Simulation summary

optPBE-vdW predicts that ordered TaPtSi0.5Ge0.5 in Pmn2_1, orthorhombic (remark: doubtful: it includes the strain energy of another functional's geometry) has an alloy formation enthalpy from the Pnma parent compounds TaPtSi and TaPtGe of 2.583 meV atom⁻¹.
HISS+SOC predicts that ordered TaPtSi0.75Ge0.25 in Pm, monoclinic (remark: doubtful: it includes the strain energy of another functional's geometry) has an alloy formation enthalpy from the Pnma parent compounds TaPtSi and TaPtGe of -5.473 meV atom⁻¹.